RbKNaCuF6 (F-43m) | r²SCAN | mean electron mass 2.25 m_e
Cu2HgSiS3Se (Cm, #8) | HSE12s+SOC | mean electron mass 0.20 m_e
CuAsF5 (C2/c, #15), 2D form, 2 layers | r2SCAN+D4 (remark: not the ground state; doubtful) | mean electron mass 1.55 m_e
Fr2NiH4 (I4/mmm, #139) | HSE06 | mean electron mass 0.53 m_e